Computed values

| Formula | Symmetry | Case | Theory | Remark | Result | experiment |
|---|---|---|---|---|---|---|
| Ba5V5O14 | P-3m1 | point defect Bi(V) (site 2 of 3), 1 in every 5 substituted | AM05 | doubtful: it includes the strain energy of another functional's geometry | substitution energy 3.61 eV | - |
| NbRu5Al4 | P4/mmm | - | HSE06 hybrid DFT | - | density of states within about 0.2 eV of the Fermi energy 0.418 states/eV per atom | - |
| Be2HgZnTeSe3 | Cm | - | r2SCAN meta-GGA | - | hole effective mass mh* harmonically averaged over directions 0.341 m₀; ΔE_mix vs. P3m1 Be2HgZnTe4 and P3m1 Be2HgZnSe4 33.77 meV atom⁻¹ | - |
| IrCo5Al6(010) slab | Cmmm | 18.2 Å slab | GGA-PBEsol | - | surface energy per unit area 2.40 J/m² | - |
| Ti5S4 | I4/m | - | TM | doubtful: it includes the strain energy of another functional's geometry | heat of formation -1.39 eV atom⁻¹ | - |
| Rh2AgSn4(10-11) slab | R-3m | 3.6 Å slab | GGA-PBEsol | - | density of states within about 0.2 eV of the Fermi energy 0.712 states/eV per atom | - |
| La4PdAg3 | P4/mmm | point defect Au(Ag) (14-fold site), 1 in every 12 substituted | r2SCAN meta-GGA | - | substitution energy -1.20 eV | - |
| In | I4/mmm | point defect Pt(In), 1 in every 32 substituted | HSE06 hybrid DFT | - | density of states within about 0.4 eV of the Fermi energy 0.405 states/eV per atom | - |
| Ca2ZrPd9 | P4/mmm | point defect Pt(Pd) (site 3 of 4), 1 in every 18 substituted | DFT-LDA | - | density of states within about 0.4 eV of the Fermi energy 0.698 states/eV per atom | - |
| ScPdIn2 | Cmcm | - | r2SCAN meta-GGA | - | density of states within about 0.2 eV of the Fermi energy 0.399 states/eV per atom | - |
| Zr4CN3(110) slab | P4/mmm | 11.5 Å slab | r2SCAN meta-GGA | - | average nearest-neighbor distance ⟨dNN⟩ 2.246 Å; slab thickness between the outermost nuclei 9.413 Å; shortest interatomic distance d_min 2.168 Å | - |
| Mn2B | Fddd | - | GGA-PBEsol | - | calculated band-gap energy 0.00 eV | Mn2B (phase not stated): band gap 0 eV (a metal, no gap) |
| orthorhombic Ti3Sn(110) slab | - | 5.0 Å slab | GGA-PBEsol | - | surface energy per unit area 1.73 J/m² | - |
| LiMnF4(110) slab | P2_1/c | 8.5 Å slab | MACE-MPA-0 (machine-learned potential) | - | surface energy per unit area 0.64 J/m² | - |
| Fe5MnCoNi5 | Cm | - | HSE06 hybrid DFT | doubtful: it includes the strain energy of another functional's geometry | heat of formation -0.06 eV atom⁻¹ | - |
| CoSn4 | Ccce | (110) surface, 8.2 Å film | r2SCAN meta-GGA | - | surface energy per unit area 0.65 J/m² | - |
| HgCr2Se4 | Fd-3m | neutral point defect Se(Hg), supercell size: 28 atoms | r2SCAN meta-GGA | - | density of states within about 0.4 eV of the Fermi energy 0.069 states/eV per atom; spin polarization around the Fermi energy 56.29 %; total magnetization of the cell 24 μB; largest on-site spin moment 3.077 μB | - |
| SnGeS2Se2 | P2_1/m | - | HSE06 hybrid DFT | - | calculated direct band gap 1.113 eV; hole effective mass mh* harmonically averaged over directions 0.558 m₀ | - |
| Sc3TiPd4 | Fmmm | - | MS-PBEl | - | density of states within about 0.4 eV of the Fermi energy 0.807 states/eV per atom | - |
| Sc2Rh4Zn2B | I4/mmm | - | HISS | - | calculated band-gap energy 0.00 eV | - |
| Rb3K3Cd6AsP5 | P31m | - | GGA-PBEsol | - | calculated band-gap energy 0.21 eV | - |
| Ag2Cu | P-3m1 | neutral point defect V(Cu) (12-fold site), supercell size: 36 atoms | r2SCAN+SOC | - | density of states within about 0.4 eV of the Fermi energy 0.272 states/eV per atom | - |
| PdAg2(001) slab | Pnma | 18.1 Å slab | DFT-LDA | - | density of states within about 0.2 eV of the Fermi energy 0.349 states/eV per atom | - |
| ordered Mg2.5Zn0.5Ga2 | P4/mmm | neutral point defect V(Ga) (site 2 of 2), supercell size: 40 atoms | HSE06 hybrid DFT | - | density of states within about 0.4 eV of the Fermi energy 0.319 states/eV per atom | - |